{"compound": "HAlS2", "system": "sheet", "method": "PBEsol", "in-plane ⟨Y2D⟩ [N/m]": 79.21}
{"compound": "ordered AlSe₀.₅S₀.₅", "system": "nanosheet", "method": "PBE", "in-plane ⟨Y2D⟩ [N/m]": 73.32}
{"compound": "WTi₂Se₃Te₃", "system": "nanosheet", "method": "PET-OMat-S (machine-learned potential)", "in-plane ⟨Y2D⟩ [N/m]": 45.20}
{"compound": "B₃PN₂", "system": "nanosheet", "method": "GFN1-xTB (tight binding)", "in-plane ⟨Y2D⟩ [N/m]": 198.7}
{"compound": "B₄P₃N", "system": "nanosheet", "method": "PBE", "in-plane ⟨Y2D⟩ [N/m]": 152.3}
{"compound": "Ga₆Se₃Te₂S", "system": "nanosheet", "method": "PBEsol", "in-plane ⟨Y2D⟩ [N/m]": 68.18}
{"compound": "SnPbSeS", "system": "nanosheet", "method": "PET-MAD-S 1.6 (machine-learned potential)", "in-plane ⟨Y2D⟩ [N/m]": 44.14}
{"compound": "AlN", "system": "sheet", "method": "LDA", "in-plane ⟨Y2D⟩ [N/m]": 115.4}
{"compound": "AlP", "system": "sheet", "method": "revPBE+D3(BJ)", "in-plane ⟨Y2D⟩ [N/m]": 57.03}
{"compound": "Mo4SeS3Te4", "system": "sheet", "method": "PBEsol", "in-plane ⟨Y2D⟩ [N/m]": 107.6}
{"compound": "Ga₆TeS₂Se₃", "system": "nanosheet", "method": "r2SCAN", "in-plane ⟨Y2D⟩ [N/m]": 77.88}
{"compound": "BP", "system": "sheet", "method": "PBEsol", "in-plane ⟨Y2D⟩ [N/m]": 135.5}
{"compound": "ordered Hf₀.₅Zr₀.₅TaSe₄", "system": "nanosheet", "method": "PBE", "in-plane ⟨Y2D⟩ [N/m]": 71.47, "mixing enthalpy ΔH_mix with respect to HfTaSe₄ and ZrTaSe₄ in the same 2D structure [meV per atom]": 0.011}
{"compound": "ferric chloride (FeCl₃)", "system": "nanosheet", "method": "PBE", "remark": "not the ground state", "in-plane ⟨Y2D⟩ [N/m]": 22.17, "largest local spin magnetic moment μ_spin [μ_B]": 3.863}
{"compound": "Hf2ZrSe6", "system": "sheet", "method": "SevenNet-l3i5 (machine-learned potential)", "in-plane ⟨Y2D⟩ [N/m]": 51.99}
{"compound": "scandium chloride (ScCl₃)", "system": "nanosheet", "method": "PBE", "in-plane ⟨Y2D⟩ [N/m]": 19.20}
{"compound": "boron nitride (BN)", "system": "nanosheet", "method": "LDA", "in-plane ⟨Y2D⟩ [N/m]": 282.8}
{"compound": "ordered In₀.₅Ga₀.₅Te", "system": "nanosheet", "method": "PET-MAD-S 1.6 (machine-learned potential)", "in-plane ⟨Y2D⟩ [N/m]": 48.68}
{"compound": "FeScCl₆", "system": "nanosheet", "method": "PBE", "in-plane ⟨Y2D⟩ [N/m]": 20.05, "largest local spin magnetic moment μ_spin [μ_B]": 3.867}
{"compound": "silicon (Si)", "system": "nanosheet", "method": "PBEsol", "in-plane ⟨Y2D⟩ [N/m]": 70.04}
{"compound": "AlBN₂", "system": "nanosheet", "method": "PBE+D3", "in-plane ⟨Y2D⟩ [N/m]": 151.5}
{"compound": "ZrHf₂S₆", "system": "nanosheet", "method": "PBEsol", "in-plane ⟨Y2D⟩ [N/m]": 84.40}